Within GGA-PBEsol, InGaSb2 (space group P3m1) (remark: without LO-TO splitting) is found to have a maximum zone-center phonon frequency (no LO-TO splitting) of 207 cm-1.

Within SevenNet-l3i5 (machine-learned potential), VW (space group Cmmm) (remark: without LO-TO splitting) is found to have a maximum zone-center phonon frequency (no LO-TO splitting) of 237 cm-1.